Relaxed structures from a DFT study of Cr on Si's site at the C core of the basal 30° Shockley partial in SiC (P63mc)

They can include metastable forms and reference structures, such as a clean host or a free molecule. Learned potentials proposed many of the starting structures, and made any amorphous part.

The defect in the dipole's cell (C448CrSi447, charge -1, net moment 3 μB), relaxed in r2SCAN:
896
Lattice="19.1785 -20.1684 -0.681 18.2296 20.1684 0.7312 0 0 12.3107" pbc="T T T"
Si 20.817 -2.199 0.129
C 15.397 -0.328 0.077
C 17.269 -17.957 0.195
Si 20.839 -17.335 0.202
C 20.897 -5.353 0.24
Si 19.105 -4.728 0.224
C 19.053 -2.833 0.152
C 24.432 -2.8 0.184
Si 15.488 -2.216 0.181
Si 26.208 -2.137 0.196
C 15.552 -15.435 0.287
C 20.887 -15.442 0.255
Si 19.115 -14.81 0.263
C 19.141 -12.913 0.292
C 24.5 -12.924 0.321
Si 15.585 -12.288 0.324
Si 20.927 -12.291 0.294
C 15.593 -10.404 0.323
C 20.932 -10.398 0.304
Si 17.369 -9.772 0.301
Si 22.715 -9.763 0.326
C 12.032 -7.892 0.35
C 17.362 -7.879 0.282
C 22.706 -7.86 0.318
Si 15.582 -7.259 0.293
Si 20.919 -7.244 0.283
C 15.562 -5.374 0.263
Si 13.779 -4.751 0.3
Si 24.473 -4.696 0.278
C 13.739 -2.859 0.258
Si 10.246 -2.291 0.284
C 13.806 -12.904 0.363
C 10.257 -10.392 0.424
C 26.288 -10.402 0.389
Si 12.036 -9.773 0.372
Si 10.251 -7.281 0.41
Si 26.285 -7.212 0.394
C 10.247 -5.411 0.409
C 26.28 -5.299 0.36
Si 28.071 -9.769 0.455
C 28.066 -7.854 0.48
Si 8.478 -4.769 0.495
Si 29.895 -4.699 0.545
C 8.48 -2.886 0.535
C 31.673 -5.35 0.599
C 29.939 -2.801 0.605
Cr 8.732 0.18 0.649
C 3.219 -2.845 0.67
Si 5.003 -2.219 0.654
Si 31.753 -2.191 0.692
C 5.077 -0.329 0.762
C 31.879 -0.297 0.839
Si 3.333 0.31 0.785
Si 35.421 0.321 0.841
Si 30.142 0.344 0.911
C 3.426 2.202 0.885
C 30.202 2.242 1.026
Si 7.074 2.773 0.977
Si 33.74 2.845 0.963
C 7.085 4.69 1.012
Si 5.307 5.336 0.975
Si 7.112 7.858 1.047
C 8.86 2.189 1.076
Si 28.48 2.972 1.142
Si 10.693 5.295 1.134
Si 32.018 5.375 1.069
C 10.69 7.215 1.132
C 28.49 4.827 1.162
Si 26.71 5.421 1.239
C 26.708 7.297 1.23
Si 12.471 7.852 1.211
Si 28.488 7.905 1.17
C 12.465 9.755 1.22
Si 24.926 10.401 1.225
C 24.928 12.28 1.219
C 24.999 2.253 1.314
C 12.497 4.685 1.264
C 23.182 4.753 1.321
Si 16.075 5.349 1.329
Si 21.404 5.373 1.342
C 16.052 7.247 1.286
C 21.384 7.264 1.309
Si 17.827 7.876 1.305
Si 23.154 7.897 1.283
C 17.818 9.765 1.293
C 23.149 9.776 1.265
Si 14.248 10.39 1.264
Si 19.596 10.399 1.292
C 14.253 12.291 1.284
C 19.603 12.292 1.3
Si 12.472 12.923 1.251
Si 17.828 12.915 1.31
Si 23.158 12.91 1.269
C 17.852 14.805 1.341
C 23.173 14.788 1.301
Si 16.081 15.439 1.341
Si 21.411 15.433 1.338
Si 25.073 0.353 1.436
C 14.341 2.192 1.42
C 19.708 2.216 1.426
Si 12.518 2.784 1.355
Si 17.917 2.837 1.424
Si 23.223 2.865 1.37
C 17.866 4.727 1.358
C 16.131 17.334 1.403
Si 17.923 17.964 1.421
C 23.343 -0.297 1.524
Si 19.806 0.321 1.531
C 18 19.859 1.501
C 18.06 -0.321 1.569
Si 14.439 0.3 1.585
C 19.929 -17.958 1.727
Si 18.168 -17.329 1.743
C 16.393 -2.845 1.721
C 21.73 -2.822 1.691
Si 18.148 -2.209 1.678
Si 23.501 -2.181 1.687
C 12.645 -0.346 1.669
C 18.215 -15.439 1.796
Si 16.447 -14.805 1.825
Si 21.793 -14.814 1.804
C 21.817 -12.914 1.832
Si 18.252 -12.29 1.835
C 18.26 -10.401 1.839
Si 20.039 -9.768 1.839
C 14.694 -7.88 1.841
C 20.031 -7.871 1.824
Si 18.247 -7.252 1.813
C 18.225 -5.364 1.775
C 23.582 -5.334 1.819
Si 16.44 -4.737 1.784
Si 21.782 -4.718 1.773
C 27.207 -2.72 1.816
Si 12.818 -2.226 1.787
C 16.471 -12.913 1.854
Si 12.924 -12.274 1.912
Si 23.607 -12.294 1.856
C 12.928 -10.398 1.903
C 23.61 -10.395 1.872
Si 14.702 -9.77 1.864
Si 25.394 -9.76 1.918
C 25.388 -7.847 1.923
Si 12.911 -7.262 1.876
Si 23.598 -7.23 1.862
C 12.892 -5.376 1.855
Si 11.109 -4.745 1.927
Si 27.191 -4.654 1.905
C 11.059 -2.818 1.921
Si 9.364 -9.772 1.97
C 9.361 -7.899 1.954
Si 7.589 -7.271 2.017
Si 28.965 -7.224 2.037
C 7.596 -5.399 2.041
C 28.975 -5.317 2.053
Si 5.837 -4.745 2.105
Si 7.649 -2.221 2.135
Si 29.051 -2.159 2.145
Si 32.581 -4.722 2.162
C 5.867 -2.858 2.169
C 32.631 -2.825 2.23
Si 2.349 -2.207 2.22
Si 34.431 -2.201 2.269
C 7.724 -0.363 2.332
C 2.416 -0.313 2.301
Si 0.667 0.319 2.321
Si 6.009 0.293 2.317
Si 27.635 0.55 2.347
C 34.519 -0.306 2.369
Si 32.762 0.33 2.404
Si 4.343 2.823 2.444
C 29.273 -0.293 2.456
C 6.111 2.185 2.472
C 32.844 2.22 2.498
C 4.39 4.718 2.497
Si 9.768 2.749 2.647
Si 31.093 2.861 2.567
C 31.125 4.75 2.614
Si 8.001 5.311 2.572
C 8.007 7.227 2.594
C 27.62 2.369 2.705
C 9.797 4.67 2.655
Si 29.37 5.419 2.693
C 29.377 7.295 2.701
Si 9.793 7.85 2.661
C 9.787 9.758 2.685
Si 11.569 10.393 2.749
Si 25.852 2.918 2.824
C 25.828 4.791 2.797
Si 13.392 5.329 2.803
Si 24.054 5.397 2.843
C 13.375 7.233 2.765
C 24.043 7.282 2.82
Si 15.153 7.866 2.813
Si 20.493 7.885 2.846
Si 25.818 7.904 2.775
C 15.144 9.76 2.809
C 20.486 9.77 2.83
C 25.815 9.777 2.756
Si 16.925 10.394 2.83
Si 22.262 10.403 2.809
C 11.569 12.302 2.775
C 16.931 12.291 2.844
C 22.267 12.289 2.81
Si 15.153 12.916 2.833
Si 20.495 12.916 2.839
C 11.606 2.146 2.903
C 22.357 2.23 2.928
Si 15.237 2.823 2.947
C 15.191 4.714 2.868
C 20.528 4.736 2.892
Si 18.745 5.361 2.889
C 18.721 7.255 2.851
C 15.177 14.808 2.864
C 20.515 14.801 2.872
Si 18.75 15.437 2.89
C 18.793 17.33 2.949
C 26.054 -0.247 2.989
Si 22.446 0.335 3.044
C 17.039 2.207 2.972
Si 20.577 2.848 2.95
C 15.399 -0.333 3.117
C 20.701 -0.311 3.089
Si 17.146 0.311 3.08
C 19.051 -2.834 3.232
Si 15.487 -2.221 3.245
Si 20.814 -2.199 3.209
C 17.268 -17.956 3.273
Si 20.834 -17.331 3.28
C 20.885 -15.44 3.333
Si 19.113 -14.809 3.341
C 15.562 -5.375 3.337
C 20.896 -5.353 3.319
Si 19.104 -4.728 3.303
C 13.74 -2.865 3.314
C 24.448 -2.787 3.26
Si 26.236 -2.117 3.28
Si 11.774 0.263 3.279
C 15.552 -15.434 3.364
C 13.806 -12.904 3.44
C 19.14 -12.912 3.37
C 24.499 -12.921 3.398
Si 15.585 -12.288 3.4
Si 20.926 -12.29 3.372
C 15.593 -10.403 3.397
C 20.932 -10.397 3.382
Si 12.036 -9.773 3.447
Si 17.369 -9.772 3.378
Si 22.714 -9.764 3.404
C 12.033 -7.892 3.426
C 17.362 -7.879 3.357
C 22.705 -7.862 3.397
Si 15.582 -7.259 3.37
Si 20.918 -7.244 3.361
C 26.282 -5.298 3.436
Si 13.78 -4.754 3.371
Si 24.479 -4.69 3.355
C 10.257 -10.39 3.501
C 26.288 -10.401 3.467
Si 28.071 -9.768 3.533
Si 10.252 -7.282 3.476
Si 26.285 -7.211 3.471
C 10.247 -5.414 3.478
C 28.067 -7.853 3.557
Si 8.475 -4.784 3.579
Si 29.893 -4.7 3.628
C 8.472 -2.918 3.646
Si 10.22 -2.305 3.579
C 31.672 -5.35 3.677
C 3.214 -2.845 3.744
C 29.935 -2.803 3.695
Si 4.994 -2.212 3.726
Si 31.748 -2.187 3.777
C 5.047 -0.322 3.824
C 31.859 -0.293 3.935
Si 3.314 0.314 3.853
Si 8.563 0.269 3.867
Si 35.422 0.321 3.919
Si 30.102 0.352 4.006
C 3.419 2.206 3.961
Si 7.033 2.804 4.042
Si 33.74 2.846 4.041
C 8.81 2.149 4.12
C 30.205 2.241 4.11
C 7.08 4.701 4.089
Si 5.3 5.343 4.052
Si 32.019 5.375 4.146
Si 7.112 7.861 4.126
C 10.203 -0.499 4.158
Si 28.475 2.928 4.229
C 28.486 4.803 4.244
Si 10.7 5.307 4.212
C 10.693 7.222 4.212
Si 28.487 7.907 4.248
C 12.505 4.693 4.337
Si 26.712 5.415 4.317
C 26.71 7.294 4.307
Si 12.473 7.855 4.289
C 12.466 9.757 4.298
C 23.149 9.776 4.342
Si 14.249 10.391 4.342
Si 24.926 10.401 4.302
C 24.928 12.281 4.295
Si 12.472 12.923 4.329
Si 23.158 12.911 4.344
C 24.999 2.262 4.389
Si 12.535 2.798 4.426
Si 23.224 2.866 4.445
C 17.865 4.725 4.436
C 23.182 4.754 4.398
Si 16.075 5.348 4.406
Si 21.404 5.374 4.418
C 16.052 7.246 4.363
C 21.384 7.265 4.386
Si 17.827 7.876 4.383
Si 23.154 7.897 4.36
C 17.818 9.765 4.371
Si 19.596 10.399 4.37
C 14.253 12.292 4.362
C 19.603 12.292 4.378
Si 17.827 12.915 4.388
C 17.852 14.805 4.42
C 23.172 14.792 4.374
Si 16.081 15.438 4.419
Si 21.41 15.433 4.414
Si 25.113 0.37 4.496
C 14.36 2.193 4.493
C 19.705 2.215 4.504
Si 17.915 2.835 4.502
C 16.131 17.334 4.481
Si 17.922 17.964 4.499
C 18.043 -0.32 4.646
C 23.364 -0.288 4.584
Si 14.532 0.298 4.649
Si 19.797 0.32 4.609
C 18 19.859 4.58
C 12.843 -0.365 4.729
C 19.929 -17.959 4.806
Si 18.167 -17.329 4.822
Si 21.784 -4.716 4.849
C 16.384 -2.843 4.797
C 21.735 -2.82 4.766
Si 18.142 -2.209 4.755
Si 23.506 -2.174 4.759
C 18.214 -15.439 4.875
Si 16.446 -14.805 4.903
Si 21.79 -14.812 4.882
C 16.47 -12.912 4.932
C 21.817 -12.913 4.91
Si 18.252 -12.29 4.913
Si 23.607 -12.295 4.935
C 18.259 -10.401 4.917
Si 14.707 -9.777 4.941
Si 20.039 -9.768 4.917
C 14.706 -7.894 4.919
C 20.03 -7.871 4.902
Si 18.246 -7.252 4.891
Si 23.598 -7.23 4.938
C 12.928 -5.419 4.932
C 18.223 -5.364 4.853
C 23.583 -5.334 4.893
Si 16.436 -4.737 4.862
C 27.198 -2.731 4.897
Si 12.87 -2.259 4.863
Si 12.924 -12.274 4.988
C 12.929 -10.397 4.98
C 23.61 -10.395 4.951
Si 9.365 -9.77 5.048
Si 25.394 -9.76 4.996
C 9.364 -7.893 5.032
C 25.388 -7.846 5
Si 12.929 -7.285 4.953
Si 11.152 -4.835 5.002
Si 27.188 -4.658 4.983
C 11.167 -3.007 4.997
Si 7.587 -7.276 5.096
Si 28.965 -7.225 5.115
C 7.589 -5.407 5.12
C 28.973 -5.321 5.132
Si 5.829 -4.752 5.182
Si 32.583 -4.723 5.239
C 5.842 -2.868 5.246
Si 7.602 -2.243 5.201
Si 29.022 -2.148 5.224
C 32.636 -2.828 5.306
Si 2.351 -2.207 5.3
Si 34.433 -2.201 5.346
C 7.609 -0.355 5.335
C 2.422 -0.312 5.386
C 34.525 -0.306 5.444
Si 0.668 0.318 5.403
Si 5.922 0.302 5.387
C 29.161 -0.262 5.517
Si 32.774 0.331 5.473
C 6.097 2.19 5.544
Si 4.332 2.83 5.522
C 32.848 2.221 5.575
Si 31.097 2.864 5.641
C 4.387 4.722 5.575
Si 8.004 5.31 5.648
Si 9.795 2.74 5.702
C 9.799 4.658 5.717
C 31.127 4.752 5.691
C 8.009 7.225 5.671
Si 9.794 7.851 5.74
C 27.591 2.373 5.778
Si 29.372 5.421 5.762
C 13.375 7.232 5.844
C 29.378 7.296 5.775
C 9.787 9.759 5.763
C 25.816 9.778 5.833
Si 11.569 10.393 5.827
C 10.244 -0.516 5.9
Si 25.837 2.929 5.899
C 15.191 4.714 5.949
C 25.822 4.798 5.876
Si 13.393 5.327 5.884
Si 24.051 5.401 5.921
C 18.722 7.255 5.928
C 24.042 7.284 5.897
Si 15.153 7.865 5.891
Si 20.493 7.885 5.923
Si 25.818 7.905 5.852
C 15.144 9.76 5.887
C 20.486 9.77 5.907
Si 16.925 10.394 5.908
Si 22.262 10.403 5.886
C 11.569 12.302 5.853
C 16.931 12.291 5.922
C 22.268 12.291 5.887
Si 15.153 12.915 5.911
Si 20.496 12.916 5.917
C 15.178 14.807 5.942
C 20.516 14.802 5.949
C 25.948 -0.284 6.046
C 11.641 2.155 5.957
C 22.361 2.23 6.005
Si 15.237 2.823 6.028
Si 20.579 2.847 6.027
C 20.529 4.736 5.969
Si 18.746 5.361 5.966
Si 18.75 15.437 5.968
C 18.794 17.331 6.028
Si 22.458 0.336 6.111
Si 27.59 0.554 6.141
C 17.039 2.207 6.054
C 15.401 -0.33 6.226
C 20.709 -0.311 6.161
Si 11.87 0.263 6.186
Si 17.147 0.311 6.177
C 19.053 -2.834 6.306
C 24.432 -2.8 6.339
Si 15.493 -2.219 6.334
Si 20.817 -2.199 6.284
C 17.268 -17.956 6.352
Si 20.836 -17.333 6.359
C 15.552 -15.434 6.442
C 20.887 -15.442 6.411
Si 19.114 -14.809 6.419
C 19.141 -12.913 6.448
C 17.363 -7.88 6.437
Si 15.583 -7.261 6.449
Si 20.919 -7.244 6.438
C 15.564 -5.377 6.418
C 20.897 -5.353 6.395
Si 19.105 -4.728 6.379
Si 24.473 -4.696 6.433
C 13.747 -2.866 6.41
Si 26.208 -2.137 6.352
C 13.806 -12.904 6.518
C 24.502 -12.927 6.475
Si 15.585 -12.288 6.479
Si 20.927 -12.291 6.45
C 15.593 -10.404 6.478
C 20.932 -10.398 6.46
C 26.288 -10.403 6.545
Si 12.037 -9.775 6.526
Si 17.37 -9.772 6.456
Si 22.715 -9.764 6.482
C 12.034 -7.895 6.504
C 22.706 -7.861 6.474
C 26.28 -5.299 6.515
Si 13.783 -4.757 6.454
Si 10.251 -2.322 6.474
C 10.257 -10.393 6.578
Si 28.071 -9.768 6.612
C 28.066 -7.854 6.636
Si 10.252 -7.287 6.563
Si 26.285 -7.212 6.55
C 10.25 -5.42 6.561
Si 8.479 -4.786 6.644
Si 29.895 -4.698 6.701
C 8.489 -2.912 6.685
C 31.672 -5.35 6.754
C 3.217 -2.845 6.825
C 29.939 -2.801 6.76
Si 4.998 -2.219 6.811
Si 31.753 -2.191 6.847
Si 8.664 0.245 6.763
C 5.065 -0.328 6.921
Si 3.322 0.311 6.945
C 31.879 -0.297 6.994
Si 35.419 0.321 6.999
C 3.423 2.203 7.041
Si 30.142 0.344 7.067
Si 7.053 2.782 7.111
Si 33.739 2.845 7.119
Si 5.306 5.335 7.129
C 8.852 2.115 7.165
C 30.202 2.243 7.181
C 7.092 4.684 7.164
Si 32.018 5.375 7.225
Si 7.113 7.858 7.204
Si 28.48 2.972 7.297
C 28.49 4.827 7.317
Si 10.698 5.295 7.29
C 10.691 7.213 7.288
Si 28.488 7.905 7.325
C 12.5 4.686 7.417
Si 26.71 5.421 7.395
C 16.053 7.247 7.441
C 26.708 7.297 7.385
Si 12.472 7.853 7.367
Si 23.153 7.897 7.438
C 12.465 9.755 7.375
C 17.818 9.765 7.449
C 23.149 9.775 7.42
Si 14.248 10.39 7.42
Si 19.596 10.399 7.448
Si 24.926 10.399 7.38
C 14.253 12.292 7.44
C 24.927 12.277 7.373
Si 12.472 12.923 7.406
Si 23.158 12.91 7.423
C 24.999 2.253 7.47
Si 12.526 2.785 7.508
Si 23.223 2.865 7.525
C 17.867 4.727 7.513
C 23.182 4.753 7.476
Si 16.077 5.35 7.484
Si 21.404 5.373 7.497
C 21.384 7.264 7.464
Si 17.828 7.876 7.46
C 19.603 12.292 7.455
Si 17.827 12.915 7.465
C 17.851 14.804 7.497
C 23.173 14.791 7.455
Si 16.081 15.438 7.497
Si 21.41 15.432 7.494
Si 25.073 0.353 7.591
C 14.347 2.19 7.574
C 19.709 2.216 7.581
Si 17.919 2.837 7.579
C 16.13 17.334 7.559
Si 17.921 17.964 7.577
C 18.064 -0.321 7.721
C 23.343 -0.297 7.679
Si 14.461 0.297 7.739
Si 19.808 0.321 7.685
C 17.996 19.859 7.659
C 21.73 -2.822 7.846
Si 18.151 -2.209 7.833
Si 23.5 -2.181 7.842
C 12.685 -0.357 7.817
C 19.93 -17.959 7.884
Si 18.168 -17.329 7.9
C 18.227 -5.365 7.93
Si 16.441 -4.739 7.939
Si 21.782 -4.718 7.928
C 16.396 -2.847 7.875
Si 12.834 -2.239 7.94
C 18.215 -15.439 7.952
Si 16.447 -14.806 7.981
Si 21.796 -14.818 7.959
C 16.471 -12.913 8.01
C 21.82 -12.917 7.987
Si 18.253 -12.291 7.991
Si 23.609 -12.297 8.012
C 18.26 -10.402 7.995
C 23.61 -10.397 8.028
Si 14.703 -9.772 8.019
Si 20.039 -9.769 7.995
C 14.697 -7.884 7.997
C 20.031 -7.872 7.979
Si 12.915 -7.269 8.031
Si 18.248 -7.253 7.969
Si 23.598 -7.231 8.018
C 12.9 -5.387 8.01
C 23.582 -5.334 7.974
C 27.206 -2.72 7.972
Si 12.924 -12.275 8.067
C 12.928 -10.4 8.058
Si 9.364 -9.776 8.125
Si 25.394 -9.761 8.074
C 9.362 -7.904 8.109
C 25.388 -7.848 8.078
Si 11.118 -4.769 8.08
Si 27.191 -4.654 8.06
C 11.081 -2.857 8.07
Si 7.589 -7.278 8.171
Si 28.965 -7.224 8.192
C 7.597 -5.408 8.192
C 28.975 -5.317 8.208
Si 5.84 -4.75 8.259
Si 32.581 -4.722 8.318
C 5.876 -2.859 8.32
Si 7.669 -2.258 8.268
Si 29.051 -2.159 8.3
C 7.826 -0.371 8.347
C 32.631 -2.825 8.386
Si 2.348 -2.208 8.377
Si 34.431 -2.201 8.425
Si 6.033 0.28 8.448
C 2.416 -0.314 8.46
C 34.518 -0.306 8.526
Si 0.667 0.318 8.48
Si 27.635 0.55 8.503
C 29.273 -0.293 8.611
Si 32.761 0.329 8.56
C 6.129 2.171 8.618
Si 4.35 2.815 8.598
C 32.844 2.22 8.653
Si 31.092 2.861 8.722
C 4.396 4.711 8.652
Si 8.004 5.302 8.729
C 8.009 7.22 8.748
Si 9.784 2.718 8.794
C 9.795 4.643 8.794
C 31.125 4.75 8.77
Si 29.37 5.419 8.849
Si 9.793 7.847 8.817
C 9.787 9.756 8.84
C 27.62 2.369 8.86
C 13.376 7.232 8.92
C 29.377 7.295 8.857
Si 25.817 7.904 8.931
C 25.815 9.776 8.911
Si 11.569 10.392 8.905
C 11.569 12.301 8.93
C 11.619 2.133 9.046
Si 25.852 2.918 8.979
C 15.193 4.715 9.023
C 20.528 4.736 9.048
C 25.827 4.791 8.952
Si 13.394 5.328 8.959
Si 18.745 5.361 9.045
Si 24.054 5.397 8.999
C 18.721 7.255 9.006
C 24.043 7.281 8.975
Si 15.153 7.865 8.968
Si 20.493 7.885 9.001
C 15.144 9.759 8.964
C 20.486 9.77 8.985
Si 16.925 10.394 8.986
Si 22.262 10.403 8.963
C 16.931 12.291 8.999
C 22.267 12.289 8.965
Si 15.152 12.915 8.988
Si 20.495 12.915 8.995
C 15.177 14.808 9.02
C 20.516 14.801 9.027
Si 18.749 15.436 9.046
C 26.054 -0.247 9.145
C 17.042 2.207 9.127
C 22.357 2.23 9.084
Si 15.241 2.824 9.102
Si 20.577 2.848 9.106
C 18.793 17.33 9.105
C 20.701 -0.311 9.244
Si 17.155 0.311 9.235
Si 22.446 0.335 9.199
C 15.415 -0.333 9.272
C 17.269 -17.957 9.429
Si 20.842 -17.336 9.435
C 19.051 -2.833 9.388
C 24.448 -2.787 9.415
Si 15.493 -2.221 9.401
Si 20.814 -2.199 9.364
Si 26.236 -2.117 9.435
Si 11.816 0.244 9.404
C 15.553 -15.434 9.519
C 20.889 -15.443 9.488
Si 19.116 -14.811 9.496
C 19.141 -12.914 9.525
Si 20.928 -12.292 9.527
C 20.932 -10.399 9.537
Si 17.37 -9.772 9.533
C 17.363 -7.88 9.513
Si 15.583 -7.261 9.526
Si 20.918 -7.245 9.517
C 15.565 -5.377 9.493
C 20.896 -5.353 9.474
Si 13.784 -4.758 9.528
Si 19.104 -4.728 9.459
Si 24.479 -4.69 9.51
C 13.748 -2.869 9.469
C 13.806 -12.904 9.595
C 24.501 -12.927 9.553
Si 15.586 -12.289 9.556
C 15.593 -10.405 9.553
C 26.288 -10.404 9.622
Si 12.037 -9.776 9.603
Si 22.715 -9.765 9.559
C 12.035 -7.897 9.582
C 22.705 -7.862 9.552
Si 10.254 -7.292 9.632
Si 26.285 -7.212 9.626
C 10.251 -5.428 9.631
C 26.282 -5.299 9.591
C 10.257 -10.391 9.657
Si 28.071 -9.769 9.689
C 28.067 -7.854 9.712
Si 8.48 -4.798 9.728
Si 10.244 -2.339 9.701
C 31.672 -5.35 9.833
Si 29.893 -4.7 9.783
C 8.486 -2.938 9.782
C 3.219 -2.845 9.896
C 29.935 -2.803 9.85
Si 5.003 -2.22 9.88
Si 31.748 -2.187 9.932
C 5.082 -0.329 9.962
Si 8.621 0.235 9.997
Si 3.335 0.31 10.002
C 31.859 -0.293 10.091
Si 35.423 0.321 10.075
C 3.432 2.2 10.116
C 10.267 -0.537 10.205
Si 30.102 0.352 10.162
Si 7.051 2.786 10.201
Si 33.74 2.846 10.196
C 7.087 4.687 10.244
Si 5.306 5.335 10.209
C 8.825 2.122 10.262
C 30.204 2.24 10.265
Si 32.019 5.375 10.302
Si 7.113 7.856 10.282
Si 28.474 2.928 10.384
C 28.486 4.803 10.399
Si 10.697 5.291 10.367
C 10.691 7.212 10.363
Si 12.472 7.851 10.443
Si 28.487 7.907 10.404
C 24.998 2.262 10.544
C 12.504 4.688 10.488
Si 26.712 5.415 10.473
C 16.052 7.245 10.519
C 21.384 7.265 10.542
C 26.709 7.294 10.463
Si 17.827 7.876 10.538
Si 23.154 7.897 10.516
C 12.465 9.754 10.453
C 17.818 9.765 10.527
C 23.15 9.776 10.497
Si 14.248 10.389 10.497
Si 19.596 10.399 10.526
Si 24.927 10.401 10.458
C 14.253 12.291 10.517
C 19.603 12.292 10.533
C 24.929 12.28 10.452
Si 12.472 12.923 10.484
Si 17.828 12.915 10.543
Si 23.159 12.909 10.498
C 23.173 14.788 10.527
C 14.364 2.194 10.646
Si 12.535 2.792 10.58
Si 23.224 2.866 10.601
C 17.865 4.725 10.591
C 23.182 4.754 10.553
Si 16.074 5.348 10.562
Si 21.404 5.373 10.574
C 17.852 14.804 10.575
Si 16.082 15.438 10.574
Si 21.411 15.432 10.569
C 16.131 17.333 10.636
C 23.364 -0.288 10.74
Si 25.113 0.37 10.652
C 19.706 2.216 10.66
Si 17.915 2.835 10.659
Si 17.923 17.964 10.655
C 18 19.859 10.736
C 18.044 -0.319 10.805
Si 14.546 0.301 10.802
Si 19.797 0.32 10.766
C 21.734 -2.82 10.922
Si 18.142 -2.208 10.913
Si 23.505 -2.174 10.915
C 12.868 -0.361 10.871
C 19.934 -17.961 10.96
Si 18.17 -17.331 10.976
C 18.216 -15.44 11.03
Si 21.795 -14.816 11.037
Si 18.246 -7.252 11.047
C 18.223 -5.364 11.009
C 23.583 -5.334 11.048
Si 16.436 -4.736 11.018
Si 21.784 -4.716 11.005
C 16.384 -2.842 10.956
Si 12.871 -2.255 11.014
Si 16.447 -14.806 11.058
C 16.471 -12.912 11.088
C 21.818 -12.915 11.065
Si 12.924 -12.274 11.144
Si 18.253 -12.29 11.069
Si 23.608 -12.296 11.09
C 12.929 -10.398 11.136
C 18.26 -10.402 11.072
C 23.61 -10.396 11.105
Si 14.708 -9.777 11.097
Si 20.039 -9.768 11.072
C 14.707 -7.895 11.075
C 20.03 -7.872 11.057
Si 12.931 -7.287 11.109
Si 23.598 -7.231 11.093
C 12.931 -5.423 11.088
Si 27.188 -4.658 11.138
C 11.173 -3.023 11.139
C 27.197 -2.731 11.053
Si 9.366 -9.77 11.205
Si 25.394 -9.761 11.151
C 9.365 -7.893 11.189
C 25.388 -7.847 11.155
Si 11.155 -4.843 11.156
Si 7.589 -7.274 11.253
Si 28.965 -7.226 11.27
C 7.592 -5.404 11.277
C 28.973 -5.321 11.287
Si 5.828 -4.758 11.338
Si 7.605 -2.262 11.329
Si 32.583 -4.723 11.394
C 5.84 -2.881 11.399
Si 29.022 -2.148 11.379
C 7.622 -0.418 11.375
C 32.636 -2.828 11.461
Si 2.357 -2.208 11.453
Si 34.434 -2.201 11.501
C 2.436 -0.314 11.534
Si 5.969 0.289 11.546
C 34.525 -0.306 11.6
Si 0.677 0.317 11.555
Si 32.774 0.331 11.629
C 29.161 -0.262 11.672
C 6.119 2.179 11.705
C 32.848 2.221 11.73
Si 4.35 2.821 11.68
C 4.392 4.716 11.731
Si 31.097 2.864 11.796
C 31.127 4.752 11.846
Si 8.006 5.301 11.808
C 8.009 7.221 11.826
C 10.284 -0.532 11.854
C 27.591 2.373 11.933
Si 9.789 2.705 11.886
C 9.8 4.648 11.871
Si 29.372 5.421 11.918
C 29.377 7.296 11.931
Si 9.793 7.846 11.893
C 9.787 9.756 11.917
C 25.822 4.798 12.032
Si 13.389 5.323 12.04
C 13.374 7.229 11.999
Si 15.152 7.864 12.046
Si 25.818 7.905 12.007
C 15.143 9.759 12.042
C 25.816 9.778 11.989
Si 11.569 10.392 11.982
Si 22.262 10.403 12.041
C 11.569 12.301 12.008
C 22.268 12.291 12.043
C 11.646 2.157 12.111
Si 25.837 2.929 12.054
C 15.19 4.714 12.105
C 20.529 4.736 12.125
Si 18.745 5.361 12.122
Si 24.051 5.401 12.076
C 18.721 7.255 12.083
C 24.042 7.284 12.053
Si 20.493 7.885 12.079
C 20.486 9.77 12.063
Si 16.925 10.394 12.063
C 16.931 12.291 12.077
Si 15.153 12.915 12.066
Si 20.496 12.916 12.072
C 15.178 14.807 12.097
C 20.518 14.802 12.104
Si 18.751 15.437 12.123
C 25.948 -0.284 12.201
C 17.037 2.207 12.21
C 22.361 2.23 12.161
Si 15.234 2.823 12.184
Si 20.579 2.847 12.183
C 18.797 17.331 12.182
C 20.709 -0.311 12.317
Si 11.856 0.265 12.31
Si 17.145 0.312 12.336
Si 22.457 0.336 12.267
Si 27.59 0.554 12.297
